Simulation summary

Calculations on a zirconium–oxygen defect pair (ZrAl–ON) in w-AlN (C1-symmetric defect with net charge -2) with PBEsol at r²SCAN's lattice yield an average distance between the defect O atom and 2 neighboring Al atoms of 1.833 angstrom.
Calculations on rhenium substituting for gallium (ReGa) in β-Ga₂O₃ in C2/m (on Ga bonded to 6 O at 2.00 Å on average, magnetization 2 μB per cell at charge +2 and 3 μB per cell at charge +1) with HISS (remark: such values missed their lab check) yield a vertical emission energy for radiative capture of an electron by the defect in charge state +2 of 2.10 eV and an E_opt (vertical), electron photoionization to the conduction band from charge +1 of 4.29 eV.